With rev-vdW-DF2//r2SCAN+rVV10, we obtain for tetrakis(dimethylamido)hafnium adsorbed on chlorinated monoclinic HfO2(-111), with 2.3 terminal Cl and 6.9 bridging Cl per nm² (1.31 nm² cell) (remark: not checked against measurements; includes the strain of a crowded layer) a molecular adsorption energy (negative if bound) of -0.64 eV.
With transition-state theory on r2SCAN+rVV10, we obtain for tricarbonyl(trimethylenemethane)ruthenium adsorbed on a full inhibitor layer of isopropanol (bound by iPrOH → C3H7O* + ½ H2; 5.0 per nm²), less one molecule per cell, on bare TiN(100) surface (1.78 nm² cell, gas at 10 Pa) (remark: not checked against measurements; its electronic state is in doubt; with estimated vibrations) a log10 of the equilibrium fractional coverage by the intact molecule, ignoring reactions (250 °C) of -8.9.
With transition-state theory on rev-vdW-DF2//r2SCAN+rVV10, we obtain for the reaction [C2H3O2]* + Ru(PhEt)(Et-chd) → [C2H3O2]Ru(PhEt)* + Et-chd (Ru(PhEt)(Et-chd) = (1-ethyl-1,4-cyclohexadiene)(ethylbenzene)ruthenium) at a full inhibitor layer of acetic acid (bound by AcOH + OH* → C2H3O2* + H2O; 0.7 per nm²) on methylated a-SiO2 representing SiOCH, with surface densities of 2.8 nm⁻² for Si-CH3 and 1.4 nm⁻² for OH (1.45 nm² cell, gas at 10 Pa) (remark: not checked against measurements; no saddle was found; one patch of a glass that a learned potential made; the products lie above the transition state; the slab may have a lower form; with estimated vibrations) a log10 of the reaction probability per collision (250 °C) of -28.3.
Calculations on the reaction MoCl5 → MoCl4* + Cl* at a full inhibitor layer of phenol (bound by phenol → C6H5O* + ½ H2; 2.7 per nm²), less one molecule per cell, on bare W(110) (1.48 nm² cell, gas at 10 Pa) with transition-state theory on rev-vdW-DF2//r2SCAN+rVV10 (remark: not checked against measurements; with estimated vibrations) yield a log10 of the net rate per site in s⁻¹, ignoring competing reactions (250 °C) of 4.1, a log10 of the net rate per site in s⁻¹, ignoring competing reactions (400 °C) of 4.1 and a log10 of the net rate per site in s⁻¹, ignoring competing reactions (550 °C) of 4.0.